Calculated properties

HSE06 run on lithium trisilicate in Pbcm, +0.8% uniaxial strain along [100] (remark: doubtful) finished: mh* (harmonic average over directions) = 4.226 m₀
vdW-DF3-opt1 run on Cd1 Cu2 Se1 Sn1 Te3 in Cm finished: electronic density of states near the Fermi level (within about 0.2 eV) = 0.074 states/eV per atom
r2SCAN run on Cd1 Ce1 Ni1 in P-62m finished: enthalpy of formation = -0.3 eV per atom
PBEsol run on CuSc4MnSe8 in R3m finished: electronic density of states near the Fermi level (within about 0.4 eV) = 0.178 states/eV per atom, spin polarisation in the vicinity of the Fermi level = 72.86 %, highest spin moment of any atom = 3.706 μ_B
optPBE-vdW run on Na2 P1 Se4 Tl1 in I-42m finished: CBM effective mass = 3.51 m₀
LDA run on Ge1 O8 Sn2 Zn2 in C2/m finished: CBM effective mass = 0.23 m₀
r2SCAN run on C2 I4 O2 Pt2 in C2/c, -1.5% biaxial strain in the (001) plane (remark: doubtful) finished: CBM effective mass = 1.97 m₀
r2SCAN run on Cd3 Se4 Sn3 Te2 in C2/m finished: enthalpy of formation = -0.4 eV per atom
rev-vdW-DF2 run on Al2 Ca2 Te5 in P-3m1, -1.6% biaxial strain in the (0001) plane finished: mean atomic volume = 32 Å³/atom
BEEF-vdW run on ZrNbCrC in P-6m2 finished: mean atomic volume = 15 Å³/atom
PBEsol+D3 run on Mg1 Se2 Te3 Zn4 in R3m finished: CBM effective mass = 0.11 m₀
WC run on La2 Mg5 Si3 in P4mm finished: mean atomic volume = 22 Å³/atom